DFT results

[N12] Ga6AsSb5 (R3, #146), neutral Sb-site vacancy (site 2 of 3), 24-atom simulation cell, with respect to the elemental phases (remark: doubtful: it includes the strain energy of another functional's geometry): ΔEf = 2.6 eV
[GGA-PBEsol] Ca2Mg3Ag (P6_3/mmc, #194), Pb at the Ag position, 1 in every 6 substituted: substitution energy E_sub = -0.5 eV
[HSE06] (001) NaCrF6 surface (Fm-3m, #225), d_slab = 8.1 Å: maximum atom-resolved spin moment = 0.893 μ_B
[r2SCAN+SOC] hafnium disilicide (C2/c, #15), Rh at the Si position (next to 4 Hf and 4 Si), 1 in every 20 substituted: near-Fermi-level density of states (DOS, window half-width ≈ 0.4 eV) = 0.270 states/eV per atom